clean Cu(110) surface, reaction MoO2Cl2 → MoO2Cl* + Cl*, 10 Pa gas pressure, 1.08 nm² cell
functional: transition-state theory on rev-vdW-DF2//r2SCAN+rVV10
remark: this method missed its lab check on sticking probabilities; a structure isn't fully relaxed; an upper limit; no saddle was found
lg(r_net / s⁻¹) per site, competing pathways excluded, T = 150 °C: 4.3
lg(r_net / s⁻¹) per site, competing pathways excluded, T = 250 °C: 4.2
lg(r_net / s⁻¹) per site, competing pathways excluded, T = 350 °C: 3.7
lg(r_net / s⁻¹) per site, competing pathways excluded, T = 450 °C: 1.5